Simulation summary

According to DFT-PBEsol, CsO (Immm) (+1% uniaxial strain parallel to [001]) has a longest distance from Cs to its first shell of neighbours of 3.094 Å and a mean transverse strain of -0.249 %.
According to DFT-PBEsol, CsNbWO₆ (Imma) (ε_biax = +3% in the (100) plane) has a longest distance from Cs to its first shell of neighbours of 3.855 Å and a strain normal to the (100) plane of -1.230 %.
At the DFT-PBE level, CsCu2Br3 (Cmcm) (-1.2% biaxial strain in the (001) plane) shows a longest distance from Cs to its first shell of neighbours of 3.813 Å and a strain normal to the (001) plane of 0.987 %.
At the DFT-PBE level, CsLuS2O8 (C2/m) (+0.5% biaxial strain in the (100) plane) shows a longest distance from Cs to its first shell of neighbours of 3.646 Å and a strain normal to the (100) plane of -0.265 %.
At the DFT-PBEsol level, CsAuBr2Cl (Cm) (+1% biaxial strain in the (100) plane) shows a longest distance from Cs to its first shell of neighbours of 3.930 Å and a strain normal to the (100) plane of -0.977 %.
At the DFT-PBEsol level, CsSnBr₂I (Amm2) (-1% uniaxial strain parallel to [001]) shows a longest distance from Cs to its first shell of neighbours of 4.229 Å and a mean transverse strain of 0.331 %.
According to DFT-PBEsol, CsBa (C2/m) (+1% uniaxial strain parallel to [010]) has a longest distance from Cs to its first shell of neighbours of 5.189 Å and a mean transverse strain of -0.302 %.
At the DFT-PBEsol level, CsCdI2Br (Pmmm) (+1.2% uniaxial strain along [010]) shows a longest distance from Cs to its first shell of neighbours of 4.830 Å and a mean transverse strain of -0.322 %.
According to DFT-PBEsol, Cs₂HgS₂ (Pbam) (ε_biax = -2.4% in the (010) plane) has a longest distance from Cs to its first shell of neighbours of 4.415 Å and a strain normal to the (010) plane of 2.476 %.